Within r2SCAN with semicore states, an O atom (bonded to 1 In and 2 Ga at 1.87 to 2.11 Å) in amorphous In-Ga mixed oxide with a molar In-to-Ga ratio of 1:2 (sample 7, generated by quenching, no defect introduced) (remark: such values missed their lab check; a learned potential made the glass) is found to have an electric quadrupole coupling constant C_Q of the O-17 nucleus of 5.18 MHz.
Within a mean-field microkinetic model on optB88-vdW//rev-vdW-DF2 (worse than guessing on published processes), the thermal ALD recipe for Ir on Ir(111) (Ir(Me-amd)(CO)2 pulse, purge, (CH3)3CNH2 pulse, purge) (doses: 10 Pa for 2 s then 100 Pa for 10 s, with 5 s purges, Me-amd: N,N'-dimethylacetamidinate) (remark: this model missed its lab check; the model has no sink for the precursor's carbon, so any that stays limits growth; no growth of Ir, with solid C favoured; that may be false, as this functional puts deposition too far uphill; not yet steady) is found to have a net Ir gain per ALD cycle at a substrate temperature of 100 °C of 0.052 atoms/nm².
Within optB88-vdW//rev-vdW-DF2, decomposition of adsorbed CH3CH to adsorbed CH3 and adsorbed CH on Al/Ru-terminated RuAl(110) (remark: not checked against measurements) is found to have a reaction energy E_rxn, non-interacting separate adsorbates of -0.22 eV.
Within r2SCAN ΔSCF on r2SCAN+rVV10 geometries, a surface Hf atom (bonded to 6 O, and to Cl of the adsorbate; 1.4 Å below the adsorbate-free surface's top heavy atom; Hf-O 2.10 to 2.19 Å, Hf-adsorbate Cl 2.67 Å) beside the adsorbed product of the step SiCl3* → SiCl2* + Cl* (earlier: Si2Cl6 dissociates at its bond to SiCl3; SiCl3 = trichlorosilyl) on bare, unpassivated (-111) surface of the monoclinic polymorph of HfO2 (surface concentration Γ = 0.76 nm⁻²) (remark: its lab check passed, but had no case like this; its calibration, in a metal, may not carry over; the product may have lower forms; less sure for a transition metal in a compound) is found to have a binding energy E_b of the hafnium 4f7/2 level with respect to the vacuum level of the surface without adsorbates (calibrated to one measured line) of 22.04 eV.
interstitial H in amorphous In2O3 (in cells of 150 atoms) (150-atom sample no. 2) was studied in HISS + transition-state theory with r2SCAN prefactors (remark: a learned potential made the glass; the activation energy is too high, to judge by measurements on In-Ga-Zn oxides), where its log10 of the defect diffusion coefficient in cm²/s for charge state +1 at 100 °C equals -20.6, its log10 of the defect diffusion coefficient in cm²/s for charge state +1 at 200 °C equals -16.5, its log10 of the defect diffusion coefficient in cm²/s for charge state +1 at 300 °C equals -13.9 and its log10 of the defect diffusion coefficient in cm²/s for charge state +1 at 400 °C equals -12.1.
Within DFT-PBEsol, perovskite (CaTiO3)_8 containing 1 Ca-site Sr and 1 Ti-site Hf (SG P1, 1 SQS cell, unstressed) (remark: not checked against measurements) is found to have a calculated VBM–CBM gap of 2.47 eV.
Within DFT-HSE06, Tc_{Ti} in rutile (TiO2) (charge 0, spin 3/2, about D2h symmetry, nucleus: Tc with 6 O at 1.99 to 2.00 Å, part of the defect and with the most spin) (remark: transition-metal guests' couplings missed their lab check; the orbital term is left out, and may be large) is found to have a ⁹⁹Tc hyperfine A-tensor eigenvalue with the smallest absolute value of -322 MHz, a ⁹⁹Tc principal hyperfine coupling constant of intermediate magnitude of -330 MHz, a ⁹⁹Tc HFC tensor principal component (largest in magnitude) of -336 MHz and a core spin-polarization term in the contact hyperfine coupling of technetium-99 of -77.5 MHz.
Within r2SCAN+rVV10, the band of the O-H stretch of hydrogen-bonded OH bonded to Si (one mode per cell) at the reacting site after the step B-O-H* + HfCl4 → B-O-HfCl3* + HCl (earlier: BCl3 binds at O-H and loses Cl as HCl, then H2O replaces the grafted group's Cl with OH, releasing HCl (twice)) on Q³ α-cristobalite SiO2(101) surface (4.9 SiOH nm⁻²) (simulation cell of 1.6 nm²) (remark: the product may have lower forms) is found to have a mean length of the bonds involved in the stretch of 0.983 Å, a bond-projected interatomic force constant in Cartesian coordinates of 39.8 eV/Å² and a HB length (H...O) of 1.77 Å.
the reaction MoH2Cp2* + H* → MoHCp2* + H2* on Mo/N-terminated β-Mo2N(001) was studied in harmonic transition-state theory on r2SCAN+rVV10//rev-vdW-DF2 (remark: the same calculation in rev-vdW-DF2 missed its lab check on barriers; an adsorbate's ring lies on the surface, and has nearly left its metal; only an estimate, as no saddle converged), where its log10 of the forward rate constant in site⁻¹ s⁻¹ at 200 °C and unit coverages equals -13.7, its log10 of the forward rate constant in site⁻¹ s⁻¹ at 300 °C and unit coverages equals -9.0, its log10 of the forward rate constant in site⁻¹ s⁻¹ at 400 °C and unit coverages equals -5.7 and its log10 of the reverse reaction rate per site in s⁻¹ at unit coverages and 300 °C equals -3.9.
The band of the skeletal bend at N bonded to two C, Ge and Hf (mixed with the Ge-N stretch of N bonded to two C, Ge and Hf; skeletal bend at Hf bonded to two Ge and three N; one mode per cell) at the reacting site after the step Hf(NMe2)4 → Hf(NMe2)3* + NMe2* on clean (100) face of germanium with p(2×2)-ordered buckled dimers (simulation cell of 1.3 nm²) was studied in r2SCAN+rVV10 (remark: the product may have lower forms), where its harmonic normal-mode frequency equals 460 1/cm and its ν̃_harm with H replaced by ²H equals 407 1/cm.
Within DD-RSH-CAM, interstitial W in Ge4Se3S [P-1] (an ordered alloy) (remark: a lower state may be missing; a charge may not be stable; a further charge may be stable; this method missed its lab check) is found to have a maximum stable charge state of 4 e and a minimum stable charge state of -3 e.
the aqueous oxidation of the Ge-Si bond of GeH2F-SiH3 (a cluster model of SiGe) by HO2⁻ (3 further explicit waters, etchant at 1 mol/L, an alternative to the lowest path found, multistep oxidation) was studied in LC-ωPBE-D3(BJ)/SMD//B3LYP-D4 (remark: this method missed its lab check; rough, as a constrained structure stands in for a saddle; the vibrations don't confirm a saddle; ωB97M-V's barriers for Ge and SiGe are far above those from measured etch rates), where its overall free-energy barrier ΔG‡ (25 °C, largest climb from the reactants or any earlier minimum) equals 80.3 kJ/mol.
Within DFT-HSE06, Mn on Y's site in bixbyite Y2O3 (on the Y site with 6 O neighbours at a mean 2.28 Å, net spin 4 μB at charge 0 and 5 μB at charge -1) (remark: such energies were too low in their lab check) is found to have a vertical emission energy for radiative capture of an electron by the defect in charge state 0 of 1.12 eV and a vertical absorption energy for exciting an electron from the defect at charge -1 to the conduction band of 4.61 eV.
Within DFT-r2SCAN, cleavage on the (211) plane of Nb [Im-3m] (cut between atomic planes 1.35 Å apart) (remark: r2SCAN probably overstates the clean faces' magnetism) is found to have a cleavage stress σ at an opening of 0.15 Å (unrelaxed) of 10.1 GPa, a cleavage stress σ at an opening of 0.3 Å (unrelaxed) of 18.1 GPa, a cleavage stress σ at an opening of 0.45 Å (unrelaxed) of 23.5 GPa, a cleavage stress σ at an opening of 0.6 Å (unrelaxed) of 26.5 GPa, a cleavage stress σ at an opening of 0.8 Å (unrelaxed) of 27.6 GPa and a cleavage stress σ at an opening of 1.05 Å (unrelaxed) of 26.0 GPa.
Within PBEsol on r2SCAN+rVV10 geometries, a slab model of the monoclinic Hf0.5Zr0.5O2 (-111) surface (P21/c, free-standing, 6 cation layers) (Hf and Zr in alternate planes, with 2 H2O taken up on each face, doped with 1 Si for Hf per 44 Å² cell, dopants in the outermost cation layer at the face with the higher vacuum level before doping) (remark: the same calculation in r2SCAN+rVV10 missed its lab check; includes a lasting rearrangement of the host) is found to have an energy of segregation from the middle of the slab (negative if exothermic) of -1.343 eV per Si.
P on Si's site next to interstitial C in 4H-SiC [P63mc] (in its lowest form at each charge) was studied in DFT-HSE06 (remark: not checked against measurements), where its V_rel (q = 0) equals 9.6 Å^3, its slope of the defect formation energy versus biaxial strain in the (001) plane (tensile positive) for charge state 0 equals -364 meV/%, its lowest slope of formation energy vs. tensile strain among defect orientations, uniaxial stress along [100], charge 0 equals -228 meV/% and its strain derivative of the defect formation energy for uniaxial stress along [100] (tensile strain positive), charge state 0, maximum over defect orientations equals 24 meV/%.